DFT results

LDA predicts that O substituting for F (site 3 of 3) in Ge2SnF8 (C2/m) (1 in 24) has a net spin moment of the cell of 1 μB and a largest spin moment on one atom of 0.480 μB.
r2SCAN predicts that tetragonal LaAuAlGa5 (P4mm) has a density of 7.441 g/cm³, a mean distance to the nearest neighbour of 2.666 Å, a lattice constant a of 4.531 Å, a lattice constant c of 7.734 Å, a mean distance from Ga to its 5 nearest neighbours of 2.629 Å and a mean distance from Al to its 5 nearest neighbours of 2.568 Å.